Q: What does r²SCAN+U+rVV10 give for orthorhombic LaVF7 (space group P212121)?
A: The volume is 15.0 Å³/atom.

Q: What does r²SCAN+rVV10 give for rhombohedral ScIn3Se6 (space group R3m)?
A: The formation energy is -0.99 eV/atom.